## MnCrWTi [F4̄3m]
r²SCAN results
interband ε2 at 0.5 eV: 69
interband ε2 at 0.75 eV: 27
interband ε2 at 1 eV: 22
interband ε2 at 1.25 eV: 19
interband ε2 at 1.5 eV: 23
interband ε2 at 2 eV: 33

## CuAg₂RbSe₂ [Pnnm]
r2SCAN+rVV10 shifted to the HSE06 gap results
long-wavelength index of refraction: 2.64
ion-clamped dielectric constant: 6.95
index of refraction at 589 nm: 3.39
Δn (long-wavelength limit): 0.217
optical birefringence at 589 nm: 0.759
direct absorption onset at α = 1 μm⁻¹: 1.98 eV